First-principles data

## the gas-phase abstraction Zn(CH3)2 + NH2 → Zn(CH2)(CH3) + NH3
ωB97X-D3(BJ) results
C-H distance (reacting bond in the first reactant): 1.10 Å
C-H Mayer bond order (reacting bond in the first reactant): 0.96
Hirshfeld charge on the Zn in the first reactant: 0.48 e
Hirshfeld charge on the C at the reaction site in the first reactant: -0.32 e

## (111) face of bare aluminum, ordered monolayer of the thiol C7H8S (R-SH → RS* + ½ H2, R = benzyl), coverage 4.84 molecules nm⁻², 2 per surface cell
optB88-vdW on rev-vdW-DF2 geometries results
remark: not checked against measurements; noisy by about 0.05 eV
work function of the uncoated surface: 4.23 eV

## aqueous conversion of [Cr(C2H8N2)2(H2O)2]³⁺ (octahedral, quartet, ligand bound by 4 amine N) to [Cr(C2H8N2)(C2H9N2)(OH)(H2O)2]³⁺ (octahedral, quartet, ligand bound by 3 amine N, protonated at amine N), balanced by liquid water; ligand, in any protonation state: ethylenediamine
LC-ωPBE-D3(BJ)/SMD//B3LYP-D4 with no outer waters results
remark: not checked against measurements
standard Gibbs energy change at 25 °C: 20.4 kJ/mol

## Si–O bond cleavage in SiF$_3$-OSiH$_3$ (a cluster model of SiO$_2$) by NH$_3$ in aqueous solution, plus 3 explicit H2O, etchant conc. 1 M, proceeding associatively on a path other than the lowest found
r²SCAN-D4/SMD//B3LYP-D4 results
remark: this method missed its lab check; rough, as a constrained structure stands in for a saddle
Gibbs energy barrier at 25 °C (largest rise from the reactants or any minimum reached first): 39.8 kJ/mol

## silicon-rich hydrogenated amorphous silicon nitride (SiN:H) with 13% H (modelled as Si52N56H16), reaction Si-H + HBr → Si-Br + H2 of one molecule with one Si-H bond, at one 1.48 Å bond picked as typical, with the attacked Si bonded to 1 H, 2 N and 1 Si, and the leaving H to 1 Si
transition-state theory on r²SCAN+rVV10 results
remark: not checked against measurements; the glass is a bond-switching model; other bonds change too; may be several orders of magnitude too high; the highest of 3 saddles; rough, as the saddle's unstable mode wasn't resolved; a higher saddle may lie on the way; no tunnelling or back reaction
log10 of the rate per bond in s⁻¹ (in equilibrium with the gas at 1 bar, 25 °C): -26.9

## monoclinic zirconium(IV) oxide, (Ga$_{\mathrm{Zr}}$–La$_{\mathrm{Zr}}$) defect complex, charge -1, spin 1/2, about C1 symmetry, nucleus: La with 7 O at 2.24 to 2.52 Å, part of the defect, 4.44 Å from the atom with the most spin
r²SCAN on HSE06 geometries results
remark: this charge is never the stable one
net spin on the atom (in its Voronoi cell): 0.015 electrons

## the reaction NiCp(NO)* → Ni(cyclo[CCHCHCHCH])(NO)* + H* on Al/Ni-terminated NiAl(110) precovered with 22.4 Ni per nm², 0.94 nm² cell
rev-vdW-DF2 results
remark: this method missed its lab check on clean surfaces' barriers; the surface itself rearranges; the layer rearranges into a higher form than its reference, and a lower one may exist; it binds differently on the clean surface
energy of the transition state less that on the clean surface, both relative to the gas: -2.06 eV

## (CH$_3$)$_3$CNH$_2$(ads) → CH$_3$C(CH$_2$)(CH$_3$)NH$_2$(ads) + H(ads) on Mo(110) at a CO precoverage of 10.7 nm⁻², lateral cell area: 1.12 nm²
RPBE//rev-vdW-DF2 results
remark: any barrier to entering the layer is left out
energy of the transition state relative to the gas-phase reactant: 3.21 eV

## cubic Y2O3 [Ia-3], Al on Y's site next to interstitial H, charge +1, on the Y site with 6 O at 2.25 to 2.33 Å, atom: O with 1 H at 0.99 Å, 3 Y at 2.34 to 2.46 Å, 1 Al at 2.79 Å and 1 O at 2.79 Å, 1.0 Å from the defect
DFT-r2SCAN results
Bader charge of O (ground state): -1.45 e
change in the Bader charge of O (from the perfect crystal): 0.02 e

## a-SiO$_2$ with 2.1 OSiMe3/nm² and 2.1 OH/nm², etch step (*O)3Si(OH) + HF(g) + HF(g) → (*O)2SiF(OH) + *OH + HF(g) (HF breaking the Si-O back bond, with a second HF as the proton's relay), surface Si with pre-reaction bonds to O of 1.60, 1.61, 1.62 and 1.65 Å, of which the 1.60 Å one breaks, lateral cell area 1.45 nm²
rev-vdW-DF2//r²SCAN+rVV10 results
remark: not checked against measurements; a better way to the gas may need less; one patch of a glass that a learned potential made; one site of one small amorphous model
desorption energy of the gaseous product: 0.43 eV

## low-density non-crystalline InGaZnO$_4$ (mass density 4.75 g/cm³), Ga atom (bonded to 4 O; 2.99 Å from the defect) at an O vacancy (charge 0; the missing O was bonded to 2 In and 1 Ga; nearest metals In at 1.5 Å, Ga at 1.7 Å, Zn at 2.5 Å, In at 2.7 Å and Ga at 3.0 Å)
DFT-r2SCAN results
remark: not checked against measurements; a learned potential made the glass; includes a lasting rearrangement of the glass; with the core hole its sign may differ
initial-state Ga 1s binding-energy shift (relative to its element's mean in the defect-free film): 0.20 eV
initial-state Ga 1s binding-energy shift (relative to the same atom without the defect): -0.19 eV

## adsorbate-free β-Ga$_2$O$_3$(010), O atom (in CHO2; bonded to C, and to Ga of the surface; one of 2 alike) of reacted HCOOH (split into CHO2 (on Ga) and H (on O)), adsorbate coverage of 0.73 per nm²
r²SCAN ΔSCF on r²SCAN+rVV10 geometries results
remark: not checked against measurements; the surface is metastable, as it has a lower form; other products may be lower
core-level O 1s binding-energy shift (relative to O bonded to C in gaseous HCOOH): 0.02 eV
initial-state part of the O 1s shift (relative to O bonded to C in gaseous HCOOH): 1.86 eV
final-state (screening) part of the O 1s shift (relative to O bonded to C in gaseous HCOOH): -1.84 eV

## a 2-atom Co cluster on β-Si3N4(0001) with 6.0 Si-H and 6.0 NH per nm², lowest form found, including any reaction with the surface
HSE06+D3(BJ)//r²SCAN+rVV10 results
remark: the same calculation in r2SCAN+rVV10 missed its lab check; it reacts with the surface, and a lower structure may well be missing
binding energy per atom against isolated adatoms (positive if bound): 0.37 eV
binding energy per atom against free atoms (positive if bound): 1.51 eV

## clean (111) surface of copper, Cl atom (bonded to Al; Cl-Al 2.08 Å) of intact adsorbed Al2Cl6, adsorbate coverage of 1.14 per nm²
RPBE ΔSCF on r²SCAN+rVV10 geometries results
remark: not checked against measurements; partly dissociated, with a bond stretched by over 18%; at best metastable, as a reacted form is lower; the hole is probably overscreened in this small cell; a charge-transfer final state, so the main line may lie higher
core-level Cl 2p3/2 binding-energy shift (relative to Cl bonded to Al in gaseous Al2Cl6, after adding the adsorbate-free surface's work function): -2.07 eV

## zinc telluride [F-43m, no. 216], under (111)[1-10] shear, all other stress components relaxed
RPBE results
true shear stress (at 42% shear strain): 3.65 GPa

## polar Pca2₁ ZrO$_2$ with cation-site Y and anion-site H fractions of 6.25% and 3.12% respectively, σ = 0, Zr$_{30}$Y$_2$O$_{62}$H$_2$ SQS (one configuration), lowest path found for P reversal of 32 f.u., no constraint on the path
DFT-PBEsol results
remark: not checked against measurements; its saddle is one of uniform reversal
switching barrier: 36.4 meV per formula unit